| Formula | Symmetry | Case | Method | Electron effective mass m* [m0] |
|---|---|---|---|---|
| BaP3 | P2_1/c, No. 14 | - | vdW-DF-C09 | 0.69 |
| AsCl5 | C2/m | at 0.5 GPa | HSE06+D3 | 0.56 |
| Mo4SeTe7 | P3m1 | -2.4% biaxial strain in the (0001) plane | GLLB-SC | 0.52 |
| α-Al4SiC4 | - | - | r2SCAN-L | 0.34 |